* bare Cu(111) following chlorine adsorption, 6.1 × 10¹⁴ cm⁻² Cl added, reaction HCl(g) → Cl(surface) + 1/2 H2(g), cell area 0.66 nm²: RPBE//r²SCAN+rVV10 (remark: r2SCAN+rVV10 missed its lab check) mean reaction energy (from zero up to this coverage) -0.58 eV
* bare Al(111) following oxygen adsorption, 3.6 × 10¹⁴ cm⁻² O added, reaction O(g) → O(surface), cell area 0.83 nm²: RPBE//r²SCAN+rVV10 (remark: r2SCAN+rVV10 missed its lab check) mean reaction energy (from zero up to this coverage) -6.92 eV
* F-bearing a-HfO2 + 3.3 HF(ads)/nm² in a rearranged geometry, reaction HF(g) → HF(surface, split or whole), cell area 1.20 nm²: RPBE//r²SCAN+rVV10 (remark: not checked against measurements; a rebuilt layer, which a real surface needn't reach; one patch of a glass that a learned potential made) mean reaction energy (from zero up to this coverage) -0.88 eV, mean reaction energy (from 1.7 per nm² up to this coverage) -0.98 eV
* Si(111), with one H on each top Si atom, after adsorbing 6.9 H per nm², reaction H(g) → H(surface), 1.15 nm² cell: RPBE//r²SCAN+rVV10 (remark: r2SCAN+rVV10 missed its lab check on metals; a rebuilt layer, which a real surface needn't reach) mean reaction energy (from zero up to this coverage) -2.07 eV